Computed values

## ZnInGaO4 (R3m), Ca on Zn's site, ordered model, neutral
r2SCAN results
minimum principal value of the onsite force-constant tensor Φii of the calcium atom: 12.1 eV/Å²
intermediate principal value of the onsite force-constant tensor Φii of the calcium atom: 12.1 eV/Å²
on-site IFC of Ca (stiffest axis): 15.7 eV/Å²